Formula	Method	Remark	Hole barrier [eV]
zirconium monosilicide/amorphous zirconia interface	r2SCAN with HSE06 band edges	a learned potential made the glass; doubtful	4.165
amorphous P0.9Ca0.1O2.35/gallium nitride heterojunction	r2SCAN with hybrid band edges	a learned potential made the glass	1.16
largely disordered BaW/amorphous zirconia interface, with 7 interfacial O atoms per nm²	r2SCAN with HSE06 band edges	a learned potential made the glass; doubtful	4.299
largely disordered CdTi/amorphous hafnium oxide interface, with 4.5 interfacial O atoms per nm²	r2SCAN with HSE06 band edges	a learned potential made the glass; doubtful	4.169